Computed values

With rev-vdW-DF2, we obtain for Al substituting for one Ir atom at a depth of 3.8 Å in Ir(100) (remark: this method missed its lab check on pure metals; the real surface reconstructs, unlike this one) a formation energy of substitutional Al on the Ir site (referenced to the elemental solids) of -1.26 eV.